Simulation summary

Calculations on the gas-phase protolysis MoH2(EtCp)2 + HCl → MoH2(EtCp)Cl + EtCpH (EtCpH: 1-ethylcyclopentadiene) with ωB97X-D3(BJ) yield a Mo-Cl distance (new bond in the first product) of 2.25 Å, a Mo-Cl Mayer bond order (new bond in the first product) of 0.99, a Hirshfeld charge on the Mo in the first product of 0.41 e, a H-C distance (new bond in the second product) of 1.11 Å and a H-C Mayer bond order (new bond in the second product) of 0.92.